Calculated properties

- amorphous Si3N4 with 4.3 NH2 and 4.3 NH per nm², MoCl5 adsorbed on a full inhibitor layer of benzenethiol (bound by PhSH + NH2* → C6H5S* + NH3; 3.4 per nm²), 1.16 nm² cell: r²SCAN+rVV10 (remark: one patch of a glass that a learned potential made; the slab has a lower form) shortest Cl–H distance between the molecule and an inhibitor (Cl in the molecule, H in the inhibitor) 2.88 Å, elevation of the precursor's Mo above the highest non-hydrogen atom of the undisturbed layer 1.5 Å, net Bader charge of the adsorbed molecule -0.17 e